compound  case  functional  remark  result
GaN(10-10):NH2,H (one NH2 per top Ga, one H per top N) with 6.1 NH2 nm⁻² → Br  reaction NH2(surface) + HBr(g) → Br(surface) + NH3(g), 0.99 nm^2 surface supercell  HSE06//r2SCAN+rVV10  not checked against measurements  average ΔE of reaction over the coverage range from zero to the present coverage -0.85 eV; ΔEr averaged over the coverage interval starting at 4.1 nm⁻² and ending at this coverage -0.46 eV
4H-SiC(0001), with one H on each top Si atom, after replacing 3.1 H per nm² by I  reaction H(surface) + 1/2 I2(g) → I(surface) + 1/2 H2(g), 0.98 nm² cell  rev-vdW-DF2//r2SCAN+rVV10  r2SCAN+rVV10 missed its lab check on metals; on the hexagonally stacked one of this polytype's two terraces  average ΔE of reaction over the coverage range from zero to the present coverage -0.83 eV